DFT-r2SCAN predicts that the Cu-Ag-Zn compound CuAg4Zn5 [No. 123] has an E_form of -0.04 eV/atom.
r2SCAN+U predicts that CrRhSbO6 [No. 102] has an E_form of -1.66 eV/atom.
r2SCAN+U predicts that MgCdMnCl6 [P42nm] has an E_above_hull of 26 meV atom⁻¹ and a crystal density of 3.19 g/cm³.
DFT-r2SCAN predicts that the Zr-Ta-Zn compound ZrTaZn4 [No. 216] has an electronic density of states at the Fermi level N(E_F) of 0.51 per eV per atom.
r2SCAN+rVV10 gives C14H12CuN8S2 [No. 15] an E_above_hull of 243 meV atom⁻¹, a cohesive energy (E_coh) of 4.94 eV/atom and a crystal density of 1.77 g/cm³.
DFT-r2SCAN gives Ti6MnSe2 (titanium manganese selenide) [No. 189] a bare conduction-electron plasma energy E_p of 2.55 eV, an unscreened plasma energy (minimum over polarisation directions) of 1.84 eV, a ħω of the lowest plasmon of 10.98 eV, a plasmonic figure of merit −ε′/ε″ at 633 nm of 0.13, a solar absorptance α_s (opaque) of 41 % and a visible light transmittance of a 10 nm film of 22 %.
DFT-r2SCAN predicts that V2CrCoIr2Al2 [No. 115] has a B_0 of 209 GPa.
DFT-r2SCAN gives Cs2NaMn(CN)6 [P21/c] an opposite-spin valence band edge below the VBM of 1.13 eV and an opposite-spin conduction band edge above the CBM of 2.52 eV.
r2SCAN+rVV10 gives Fr2AgSbCl6 [No. 225] a Sb–Cl nearest-neighbor distance of 2.65 angstrom, an Ag–Cl nearest-neighbor distance of 2.68 angstrom and a Fr–Cl nearest-neighbor distance of 3.77 angstrom.
r2SCAN+rVV10 shifted to the HSE06 gap gives C30H22Cl2N2O4Pt [No. 2] a n at 589 nm along the indicatrix axis 51° from the crystallographic c axis of 1.61, a n at 589 nm along the indicatrix axis 40° from the crystallographic c axis of 1.99 and a refractive index at 589 nm in a direction 48° from the a axis of 2.08.
DFT-r2SCAN predicts that Y2Pd6B (yttrium palladium boride) [No. 166] has a stiffness coefficient c11 of 222 GPa, a stiffness coefficient c12 of 115 GPa, a stiffness coefficient c13 of 111 GPa, a stiffness coefficient c33 of 202 GPa, a stiffness coefficient c44 of 29.2 GPa and a stiffness coefficient c14 of -7.9 GPa.
DFT-r2SCAN predicts that YPtZnGe2 (yttrium platinum zinc germanide) [No. 119] has a wavelength of the dip in reflectivity of 510 nm and a reflectivity at the dip of 46 %.
DFT-r2SCAN gives K4Be3O5 [C2/c] a shear modulus μ of 27.5 GPa, a Young's modulus of 70.2 GPa, a Poisson's ratio σ of 0.28, a crystal density of 2.49 g/cm³, a bulk modulus −V(∂P/∂V) of 47.6 GPa and a universal anisotropy factor A_U of 2.3.
DFT-r2SCAN predicts that YRu3Si2 [P6/mmm] has a ρλ along the worst axis of 23.0 ×10⁻¹⁶ Ω m² and a spin polarization P of the electric current of 3 %.
r2SCAN shifted to the HSE06 gap predicts that Rb2SnF6 (rubidium tin fluoride) [No. 164] has a real part of the refractive index at 589 nm with the electric field perpendicular to c of 1.46 and a real part of the refractive index for E ∥ c at 589 nm of 1.45.
r2SCAN+rVV10 gives LiUSnS4 (lithium uranium tin sulfide) [No. 74] an E_form of -1.21 eV/atom.
r2SCAN+rVV10 shifted to the HSE06 gap predicts that C3H9Cl2CuNO2 [P21/c] has a refractive index at 589 nm in a direction 47° from the a axis of 1.57, a n at 589 nm along the indicatrix axis 38° from the crystallographic c axis of 1.71 and a refractive index at 589 nm for light polarized along b of 1.71.
r2SCAN+rVV10 predicts that Mn(NH2)2F2 [No. 12] has a net spin moment of 0.00 μB per atom.
r2SCAN+rVV10 shifted to the HSE06 gap gives BiInSeS2 [No. 11] a refractive index for 589 nm light polarised parallel to the a-axis of 3.39, a refractive index at 589 nm normal to the ab plane of 3.92 and a refractive index at 589 nm for light polarized along b of 3.92.
r2SCAN+U gives Ta3Mo(PO4)6 [No. 146] a P–O nearest-neighbor distance of 1.49 angstrom, a Ta–O nearest-neighbor distance of 1.94 angstrom and a Mo–O nearest-neighbor distance of 2.10 angstrom.
r2SCAN+U gives Fr2LiMn3F12 (francium lithium manganese fluoride) [No. 148] a m_e* (∥ ab) of 9.0 mₑ and an electron effective mass m_e* along the c direction of 3.4 mₑ.
DFT-r2SCAN gives MgZr5 [Cm] a 4d orbital population per Zr atom (occupied states) of 3.2 and a mean energy of the filled zirconium 4d states measured from the Fermi level of -1.39 eV.
DFT-r2SCAN predicts that Cs3Sr2F7 (cesium strontium fluoride) [No. 139] has an effective mass of electrons of 0.52 mₑ.
DFT-r2SCAN predicts that Ca3Ga2P4 (calcium gallium phosphide) [No. 15] has a 4s orbital population per Ga atom (occupied states) of 1.0, an occupied Ga 4s band center relative to the valence band maximum of -7.82 eV, a 4p orbital population per Ga atom (occupied states) of 2.0, a 3p orbital population per P atom (occupied states) of 4.4 and an occupied P 3p band center relative to the valence band maximum of -2.41 eV.
r2SCAN+U+rVV10 predicts that RbNa2MnI6 (rubidium sodium manganese iodide) [No. 1] has a magnitude of the spin contribution to the manganese magnetic moment in the presence of SOC of 4.31 μ_B and a net spin moment with SOC of 4.08 μB per formula unit.
r2SCAN+rVV10 gives In2NpCl4F2 [No. 12] a Np–F nearest-neighbor distance of 2.11 angstrom, an In–F nearest-neighbor distance of 2.54 angstrom and a Np–Cl nearest-neighbor distance of 2.64 angstrom.
DFT-r2SCAN gives SrRhGe2Si [No. 107] a L* of 77, a CIE 1976 a* coordinate of 9, a b* of 11 and a CIELAB chroma C* of 15.
DFT-r2SCAN gives ErCo3P2 (erbium cobalt phosphide) [No. 59] a Co–P nearest-neighbor distance of 2.15 angstrom and an Er–P nearest-neighbor distance of 2.77 angstrom.
DFT-r2SCAN gives RhPS [No. 198] an absolute value of eQV_zz/h at the sulfur nucleus of 13.8 MHz and a highest NQR transition frequency for S of 6.91 MHz.
DFT-r2SCAN gives Hf2ZrPd4Sb4 (hafnium zirconium palladium antimonide) [No. 121] an E_form of -0.78 eV/atom.
r2SCAN+rVV10 gives C6H5Cl3KNO5Ru [No. 2] an O–H nearest-neighbor distance of 0.98 angstrom, a C–H nearest-neighbor distance of 1.08 angstrom, an O–N nearest-neighbor distance of 1.15 angstrom, a C–O nearest-neighbor distance of 1.28 angstrom, a Ru–N nearest-neighbor distance of 1.72 angstrom and a H–Cl nearest-neighbor distance of 2.12 angstrom.
r2SCAN+rVV10 gives Sr2SnBi4 [P-4m2] a volume-normalized absorption cross section of a small nanosphere in water (400–700 nm) of 16 μm²/μm³ and a volume-normalized absorption cross section of a small nanosphere in water (700–1350 nm) of 8.0 μm²/μm³.